First-principles data

[harmonic transition-state theory on optB88-vdW//rev-vdW-DF2] CHCHCCCHC* dissociation into CHCHC* and CCHC* on Ir(211) (remark: the same calculation in rev-vdW-DF2 missed its lab check on barriers): log10 k_fwd (s⁻¹) at 200 °C = -1.0, log10 k_fwd (s⁻¹) at 300 °C = 1.5, log10 k_fwd (s⁻¹) at 400 °C = 3.2, log10 of the reverse rate constant in s⁻¹ at 300 °C, per site at unit coverages = -1.9
[harmonic transition-state theory on RPBE//rev-vdW-DF2] PH* dissociation to H* and P* on the Mo(110) surface: log10 k_fwd (s⁻¹) at 200 °C = 11.6, log10 k_fwd (s⁻¹) at 300 °C = 11.9, log10 k_fwd (s⁻¹) at 400 °C = 12.0, log10 of the reverse rate constant in s⁻¹ at 300 °C, per site at unit coverages = 5.5
[harmonic transition-state theory on RPBE//rev-vdW-DF2] elementary step O2* → 2O* on the W(110) surface (remark: it probably has a faster way to split; the saddle is mainly another motion than the bond's breaking): log10 k_fwd (s⁻¹) at 200 °C = 10.6, log10 k_fwd (s⁻¹) at 300 °C = 10.9, log10 k_fwd (s⁻¹) at 400 °C = 11.2, log10 of the reverse rate constant in s⁻¹ at 300 °C, per site at unit coverages = -44.3, log10 of the reactive sticking coefficient at 300 °C = 0.0
[harmonic transition-state theory on rev-vdW-DF2] elementary step cyclo[C(C(C)(CH3))CHCHC(CO)CHCH]* -> cyclo[C(C(C)(CH3))CHCHC(C)CHCH]* + O* on the Ru(10-11) surface (remark: this method missed its lab check on barriers): log10 k_fwd (s⁻¹) at 200 °C = 2.5, log10 k_fwd (s⁻¹) at 300 °C = 4.4, log10 k_fwd (s⁻¹) at 400 °C = 5.7, log10 of the reverse rate constant in s⁻¹ at 300 °C, per site at unit coverages = -0.8